Computed values

transition-state theory on optB88-vdW//r2SCAN+rVV10 predicts that (cyclopentadienyl)tris(dimethylamido)hafnium adsorbed on clean (110) facet of Mo (supercell area of 1.12 nm²) (remark: not checked against measurements) has an Arrhenius Ea for molecular desorption at 250 °C of 2.88 eV, a log10 of the rate coefficient for molecular desorption in s⁻¹ at 150 °C of -11.0, a log10 of the rate coefficient for molecular desorption in s⁻¹ at 250 °C of -4.4, a log10 of the rate coefficient for molecular desorption in s⁻¹ at 350 °C of 0.0 and a log10 of the rate coefficient for molecular desorption in s⁻¹ at 450 °C of 3.2. transition-state theory on optB88-vdW//r2SCAN+rVV10 predicts that MoO2Cl2 adsorbed on a full inhibitor layer of trimethoxy(phenyl)silane (bound by SiPh(OMe)3 + H* → SiC8H11O2* + CH4O; 2.1 per nm²) on amorphous SiO2 surface with an OH density of 4.1 nm⁻² (supercell area of 1.45 nm²) (remark: not checked against measurements; one patch of a glass that a learned potential made; the slab has a lower form; with estimated vibrations) has an Arrhenius Ea for molecular desorption at 400 °C of 0.64 eV, a log10 of the rate coefficient for molecular desorption in s⁻¹ at 250 °C of 11.7 and a log10 of the rate coefficient for molecular desorption in s⁻¹ at 400 °C of 13.1. transition-state theory on r2SCAN+rVV10 predicts that butanal adsorbed on clean (0001) facet of Ru (supercell area of 1.01 nm²) has an Arrhenius Ea for molecular desorption at 250 °C of 1.67 eV, a log10(ν_des / s⁻¹) for desorption of the intact molecule at 250 °C of 18.3, a log10 of the rate coefficient for molecular desorption in s⁻¹ at 150 °C of -1.5, a log10 of the rate coefficient for molecular desorption in s⁻¹ at 250 °C of 2.3, a log10 of the rate coefficient for molecular desorption in s⁻¹ at 350 °C of 4.8 and a log10 of the rate coefficient for molecular desorption in s⁻¹ at 450 °C of 6.7. transition-state theory on ωB97M-V//r2SCAN+rVV10 predicts that (cyclopentadienyl)tris(dimethylamido)hafnium adsorbed on a full inhibitor layer of pivalic acid (bound by tBuCOOH + OH* → C5H9O2* + H2O; 3.3 per nm²), less one molecule per cell, on amorphous HfO2 surface with an OH density of 6.7 nm⁻² (supercell area of 1.19 nm²) (remark: not checked against measurements; one patch of a glass that a learned potential made; with estimated vibrations) has an Arrhenius Ea for molecular desorption at 250 °C of 1.15 eV, a log10 of the rate coefficient for molecular desorption in s⁻¹ at 150 °C of 5.4, a log10 of the rate coefficient for molecular desorption in s⁻¹ at 250 °C of 8.0 and a log10 of the rate coefficient for molecular desorption in s⁻¹ at 350 °C of 9.8. transition-state theory on optB88-vdW//r2SCAN+rVV10 gives MoCl5 adsorbed on a full inhibitor layer of acetic acid (bound by AcOH + OH* → C2H3O2* + H2O; 5.4 per nm²), less one molecule per cell, on amorphous Al2O3 surface with an OH density of 7.2 nm⁻² (supercell area of 1.11 nm²) (remark: not checked against measurements; one patch of a glass that a learned potential made; the reference layer relaxed to a lower form; the slab has a lower form; with estimated vibrations) an Arrhenius Ea for molecular desorption at 400 °C of 1.21 eV, a log10 of the rate coefficient for molecular desorption in s⁻¹ at 250 °C of 7.7, a log10 of the rate coefficient for molecular desorption in s⁻¹ at 400 °C of 10.3 and a log10 of the rate coefficient for molecular desorption in s⁻¹ at 550 °C of 12.0. transition-state theory on HSE06-D3(BJ)//r2SCAN+rVV10 predicts that HfCl4 adsorbed on a full inhibitor layer of butyltrihydroxysilane (bound by Si(nBu)(OH)3 + NH2* → SiC4H11O3* + NH3; 3.4 per nm²), less one molecule per cell, on amorphous Si3N4 with 4.3 NH2 and 4.3 NH per 100 Å² of surface (supercell area of 1.16 nm²) (remark: not checked against measurements; one patch of a glass that a learned potential made; the reference layer relaxed to a lower form; the slab has a lower form; with estimated vibrations) has an Arrhenius Ea for molecular desorption at 250 °C of 1.89 eV, a log10 of the rate coefficient for molecular desorption in s⁻¹ at 150 °C of -3.7, a log10 of the rate coefficient for molecular desorption in s⁻¹ at 250 °C of 0.6 and a log10 of the rate coefficient for molecular desorption in s⁻¹ at 350 °C of 3.5. transition-state theory on optB88-vdW//r2SCAN+rVV10 predicts that bis(ethylcyclopentadienyl)ruthenium adsorbed on a full inhibitor layer of acetylacetone (enol) (bound by Hacac + OH* → C5H7O2* + H2O; 2.0 per nm²) on amorphous TiO2 surface with an OH density of 4.1 nm⁻² (supercell area of 1.46 nm²) (remark: not checked against measurements; one patch of a glass that a learned potential made; with estimated vibrations) has an Arrhenius Ea for molecular desorption at 250 °C of 1.31 eV, a log10 of the rate coefficient for molecular desorption in s⁻¹ at 150 °C of 2.6, a log10 of the rate coefficient for molecular desorption in s⁻¹ at 250 °C of 5.6 and a log10 of the rate coefficient for molecular desorption in s⁻¹ at 350 °C of 7.6. transition-state theory on r2SCAN+rVV10 predicts that (benzene)(1,3-cyclohexadiene)ruthenium adsorbed on a full inhibitor layer of bis(dimethylamino)dimethylsilane (bound by SiMe2(NMe2)2 → SiC4H12N* + C2H6N*; 1.1 per nm²) on TiN (100), bare (supercell area of 1.78 nm²) (remark: not checked against measurements; its electronic state is in doubt; with estimated vibrations) has an Arrhenius Ea for molecular desorption at 250 °C of 0.64 eV, a log10(ν_des / s⁻¹) for desorption of the intact molecule at 250 °C of 17.9, a log10 of the rate coefficient for molecular desorption in s⁻¹ at 150 °C of 10.3, a log10 of the rate coefficient for molecular desorption in s⁻¹ at 250 °C of 11.8 and a log10 of the rate coefficient for molecular desorption in s⁻¹ at 350 °C of 12.7. transition-state theory on rev-vdW-DF2//r2SCAN+rVV10 predicts that HfCl4 adsorbed on a full inhibitor layer of CF3COOH (bound by CF3COOH → C2OF3* + O* + ½ H2; 3.4 per nm²), less one molecule per cell, on clean (110) facet of W (supercell area of 1.48 nm²) (remark: not checked against measurements; with estimated vibrations) has an Arrhenius Ea for molecular desorption at 250 °C of 1.08 eV, a log10 of the rate coefficient for molecular desorption in s⁻¹ at 150 °C of 5.4, a log10 of the rate coefficient for molecular desorption in s⁻¹ at 250 °C of 7.9 and a log10 of the rate coefficient for molecular desorption in s⁻¹ at 350 °C of 9.6. transition-state theory on HSE06-D3(BJ)//r2SCAN+rVV10 predicts that (ethylcyclopentadienyl)(pyrrolyl)ruthenium adsorbed on W native oxide, modeled as a-WO3 with 4.1 OH/nm² (supercell area of 1.46 nm²) (remark: not checked against measurements; one patch of a glass that a learned potential made) has an Arrhenius Ea for molecular desorption at 250 °C of 1.46 eV, a log10 of the rate coefficient for molecular desorption in s⁻¹ at 150 °C of 1.3, a log10 of the rate coefficient for molecular desorption in s⁻¹ at 250 °C of 4.6, a log10 of the rate coefficient for molecular desorption in s⁻¹ at 350 °C of 6.9 and a log10 of the rate coefficient for molecular desorption in s⁻¹ at 450 °C of 8.5. transition-state theory on r2SCAN+rVV10 predicts that butanethiol adsorbed on amorphous Ta2O5 surface with an OH density of 4.7 nm⁻² (supercell area of 1.27 nm²) (remark: not checked against measurements; one patch of a glass that a learned potential made; the slab has a lower form) has an Arrhenius Ea for molecular desorption at 250 °C of 1.14 eV, a log10(ν_des / s⁻¹) for desorption of the intact molecule at 250 °C of 18.2, a log10 of the rate coefficient for molecular desorption in s⁻¹ at 150 °C of 4.6, a log10 of the rate coefficient for molecular desorption in s⁻¹ at 250 °C of 7.2, a log10 of the rate coefficient for molecular desorption in s⁻¹ at 350 °C of 9.0 and a log10 of the rate coefficient for molecular desorption in s⁻¹ at 450 °C of 10.2. transition-state theory on r2SCAN+rVV10 predicts that HfCl4 adsorbed on a full inhibitor layer of hexanethiol (bound by HexSH → C6H13S* + ½ H2; 6.1 per nm²), less one molecule per cell, on clean (111) facet of Cu (supercell area of 1.48 nm²) (remark: not checked against measurements; with estimated vibrations) has an Arrhenius Ea for molecular desorption at 250 °C of 0.38 eV, a log10(ν_des / s⁻¹) for desorption of the intact molecule at 250 °C of 16.5, a log10 of the rate coefficient for molecular desorption in s⁻¹ at 150 °C of 12.0 and a log10 of the rate coefficient for molecular desorption in s⁻¹ at 250 °C of 12.9.